Simulation summary

hybrid DFT (HSE06) gives the Zr-vacancy pair (Zr_Hf–Vac_O) in monoclinic HfO2 (charge +1, spin 1/2, on the O site with 3 Hf at a mean 2.08 Å, about C1 symmetry, nucleus: O with 3 Hf at 2.06 to 2.10 Å, 3.62 Å from the atom with the most spin) a ¹⁷O hyperfine coupling (A_xx + A_yy + A_zz)/3 of -10.1 MHz, an anisotropic part b of the ¹⁷O hyperfine interaction (A∥ = a_iso + 2b) of -2.96 MHz, an e²qQ/h for ¹⁷O of 0.75 MHz, an electric field gradient asymmetry parameter of 0.75, an atomic spin population (Voronoi partitioning) of 0.042 electrons and a s-projected spin magnetization within the atom's PAW sphere of 0.001 electrons.